Calculated properties

r²SCAN-D4//ωB97X-D3(BJ) run on gaseous InMe(OH)2, name: dihydroxo(methyl)indium (remark: not checked against measurements; an electronic state is unsure) finished: IP_vert = 9.98 eV